First-principles data

| crystal | system | theory | isotropic ¹³C hyperfine coupling a [MHz] | axial ¹³C hyperfine coupling b (A∥ = a + 2b) [MHz] | net spin on the atom (in its Voronoi cell) [electrons] |
|---|---|---|---|---|---|
| diamond (C) | pair made of a nitrogen substitutional and a carbon vacancy (N_C–V_C), charge -1, spin 1, about C3v symmetry, nucleus: C with 4 C at 1.50 to 1.56 Å, 1.5 Å from the atom with the most spin, mean of 6 alike | PBEsol on HSE06 geometries | -5.10 | 1.06 | 0.009 |
| 4H-SiC | pair made of aluminum replacing silicon and a carbon-site vacancy (Al_Si–V_C), 4H polytype, charge 0, spin 1/2, on the hexagonal site of C and the quasi-cubic site of Si, about Cs symmetry, nucleus: C with 4 Si at 1.87 to 1.89 Å, 1.87 Å from the atom with the most spin | PBEsol on HSE06 geometries | 12.7 | 4.57 | 0.049 |